Calculated properties

crystal & space group & case & functional & remark & result \\
\hline
SnB2TiS6 & R-3 & - & HSE06 & - & calculated lowest direct bandgap 1.210 eV \\
Rh-Fe compound Rh2Fe3 & #139 & - & GGA-PBEsol & - & calculated electronic band gap 0.00 eV \\
NaH3N3C3O3Cl & R3m & -2.25% biaxial strain in the (0001) plane, other dimensions held & r2SCAN+D4 & without LO-TO splitting & highest optical phonon frequency at Γ 3278 1/cm \\
Mo-W compound Mo3W5 & #119 & - & rev-vdW-DF2 & - & DOS within ~0.2 eV of E_F 0.521 states/eV per atom \\